Computed values

compound & symmetry & case & method & remark & result \\
\hline
a-SiO$_2$ with 4.1 surface OH sites per nm² & - & band of the Hf-Cl stretch of Cl bonded to Hf (one mode per cell) at the reacting site before the step (O)2HfCl2* + H2O → (O)2HfCl(OH)* + HCl (earlier: HfCl4 binds at O-H and loses Cl as HCl, then the grafted group loses Cl as HCl to another O-H), cell covering 1.5 square nanometres & rev-vdW-DF2 & such values missed their lab check in r2SCAN+rVV10; one small patch, and a learned potential made the glass; less sure, as it couples to atoms that were held & harmonic wavenumber 387 cm-1 \\
H$_2$ adsorbed on RuAl(110) exposing both Al and Ru atoms & - & - & detailed balance with unit sticking on RPBE//rev-vdW-DF2 & the same calculation in rev-vdW-DF2 missed its lab check on binding energies & log10(k$_{des}$/s⁻¹) at 200 °C 8.7; log10(k$_{des}$/s⁻¹) at 300 °C 9.7; log10(k$_{des}$/s⁻¹) at 400 °C 10.4 \\
amorphous oxide of Ga and Zn in the atomic ratio 1:5 & - & O atom (neighbours Zn at 1.87 Å (which has 4 O), Zn at 1.92 Å (5 O), Zn at 1.92 Å (4 O), Zn at 2.08 Å (5 O)), defect-free, melt-quenched sample 4, broadened by 1 eV, energy scale aligned to the experimental peak of ZnO & LAK with a full core hole on r2SCAN geometries & such values missed their lab check; a learned potential made the glass & oxygen K-edge photoabsorption onset (defined by σ reaching 0.25 Mb) 532.12 eV; O K-edge XAS centroid (528–548 eV) 538.84 eV; photon energy of the 1st of 4 absorption maxima at the oxygen K edge 534.8 eV; O K-edge photoabsorption peak location (no. 2 of 4) 536.9 eV; O K-edge absorption peak energy (3rd of 4 peaks) 541.3 eV; energy of the 4th of 4 peaks in the oxygen K-edge X-ray absorption spectrum 544.0 eV \\
AlSb (F-43m) with Mg on 6.25% of the Al sites (1.1×10²¹ cm⁻³) & - & periodic array of neutral dopants, at the undoped r2SCAN+rVV10 lattice, no spin-orbit coupling & r2SCAN & not checked against measurements & free-hole density normalized to the dopant density (p/N$_{dop}$) 1 \\
bare MgO(100) & - & one impact of a neutral 35 eV Ar atom, incident along the normal, aimed at a point 0.1 Å from the highest atom, which is O, on a line that passes 0.09 Å from O at the top and 0.10 Å from Mg 2.1 Å below the top, slab at 0 K, depths below the host's highest atom, negative above it & r2SCAN molecular dynamics & one trajectory, not a mean & nearest-neighbor distance d$_{NN}$ of the projectile at 48.2 fs 2.25 Å; nearest-neighbor distance d$_{NN}$ of the projectile at 78.8 fs 2.50 Å; nearest-neighbor distance d$_{NN}$ of the projectile at 99.1 fs 2.41 Å; nearest-neighbor distance d$_{NN}$ of the projectile at 116.6 fs 2.39 Å; nearest-neighbor distance d$_{NN}$ of the projectile at 142.9 fs 3.45 Å; nearest-neighbor distance d$_{NN}$ of the projectile at 155.7 fs 4.13 Å \\
bare Ir(111) & - & band of the in-plane vibration of H bonded to three Ir (the lower in wavenumber of 2 such; one mode per cell) at the reacting site before the step OMe* + H* → MeOH (earlier: MeOH dissociates at a bond to H), 1.0 nm² cell & r2SCAN+rVV10 & not checked against measurements & per-cell infrared absorption intensity for light polarized normal to the surface 0.0 km/mol \\
zincblende GaP & No. 216 & V$_\text{Ga}$-Si$_\text{Ga}$, charge +1, spin 3/2, about Cs symmetry, nucleus: P with 1 Si at 2.26 Å and 2 Ga at 2.40 Å, 3.87 Å from the atom with the most spin & HSE06 & the ground state is unsure & atomic spin population (Voronoi partitioning) 0.252 electrons; spin-up minus spin-down s occupation in the atom's PAW sphere 0.027 electrons; p contribution to the site's PAW-sphere spin magnetisation 0.133 electrons; d-orbital spin population in the atom's PAW sphere 0.001 electrons \\
3C-SiC (F-43m) with O on 1.56% of the Si sites (7.6×10²⁰ cm⁻³) & - & periodic array of neutral dopants, at the undoped r2SCAN lattice, site symmetry mm2, no spin-orbit coupling & LAK on r2SCAN geometries & not checked against measurements & theoretical mean position of the lowest impurity band in the majority spin channel within the gap above E$_{VBM}$ 0.15 eV; theoretical E$_{min}$(IB, majority spin) − E$_{VBM}$ for the lowest in-gap impurity band 0.04 eV; theoretical top of the lowest majority-spin impurity band in the gap above the valence band edge 0.25 eV; occupation of the lowest majority-spin impurity-derived band between the VBM and CBM 100 %; share on O of the lowest majority-spin impurity band in the gap 16 %; O-neighbor fraction of the lowest majority-spin IB in the gap 41 % \\
T-phase (P42/nmc) Hf$_{0.5}$Zr$_{0.5}$O$_2$ (101) film with 6 layers of metal ions and vacuum on both sides & - & indexed on a 3.6 × 3.6 × 5.2 Å cell, Hf and Zr in alternate planes, bare, doped with 1 La for Hf and 1 F for O per 45 Å² cell, dopants in the outermost cation layer & r2SCAN+rVV10 & not checked against measurements; the doped film is only metastable & mean effective coordination number (ECoN) of La 6.9; mean lanthanum bond length ⟨d⟩ 2.465 Å; mean Bader charge q$_B$ of lanthanum 2.20 e; ⟨CN⟩(F–cation) 2; mean fluorine bond length ⟨d⟩ 2.250 Å; mean Bader charge q$_B$ of fluorine -0.81 e \\
ZrN & Fm-3m & He trapped at a vacancy of Zr, He next to 6 N & r2SCAN & rough, from a coarse k-mesh & relaxation volume -1.7 Å3 \\
regular As-As bond near the Al$_2$O$_3$/As-terminated GaAs(001) interface & - & 1.0 Å into the GaAs from interface 1, the upper As-terminated (001) face of GaAs against Al2O3, total charge 0, reaction: among the atoms of As-As + HF, a step that breaks As-H and forms As-H & HISS & one path at one site in one model; not checked against measurements & ΔE$_{IS}$ vs. neutral site + HF(g) -2.12 eV; FS energy referenced to the separated reactants, neutral site and gas-phase HF -1.53 eV \\
initially bare α-Al2O3(0001), after replacing 2.9 O per nm² by 2 Br each & - & reaction O(surface) + 2 HBr(g) → 2 Br(surface) + H2O(g), 1.37 nm² cell & HSE06//r2SCAN+rVV10 & not checked against measurements; a rebuilt layer, which a real surface needn't reach & average reaction energy from 0.7 per nm² to this coverage -1.50 eV \\
a free-standing (010) film of 6 cation layers cut from polar orthorhombic (Pca21) ZrO2 & - & polar axis c, 2×1 cell, bare, doped with 2 La for Zr and 1 O vacancy per 54 Å² cell, dopants in the second cation layer & PBEsol on r2SCAN+rVV10 geometries & the same calculation in r2SCAN+rVV10 missed its lab check; the doped film is only metastable with the dopants in the middle & seg. energy w.r.t. mid-film (negative means favorable) -0.022 eV per La \\
substitutional As on an In site near the HfO$_2$/InAs(001) interface with In-terminated InAs & - & 3.5 Å into the InAs from interface 2, the lower cation-terminated (001) face of InAs against HfO2, at a site bonded to 4 As & HISS & one site in one model; shallow levels aren't counted & equilibrium defect charge state across the full band gap of InAs 2 e \\
amorphous oxide of Ga and Zn in the atomic ratio 2:1 & - & O atom (bonded to 3 Ga at 1.84 to 1.90 Å), quenched, defect-free, sample ID 7 & r2SCAN with semicore states & such values missed their lab check; a learned potential made the glass & oxygen-17 quadrupolar coupling C_Q 5.11 MHz \\
tetragonal P42/nmc HfO$_2$ co-doped with Y on 3.12% of cation sites and F on 1.56% of anion sites & - & no applied stress, one SQS realization with cell contents Hf$_{31}$YO$_{63}$F & r2SCAN+rVV10 & not checked against measurements & Hill-averaged bulk modulus 195 GPa; VRH shear modulus 65 GPa \\